Compound, Space group, Case, Functional, Formation energy E_f [eV]
Co4AgSe8, I-4m2, "neutral Se interstitial, 26-atom cell, from the pure elements", MACE-MPA-0 (machine-learned potential), 0.33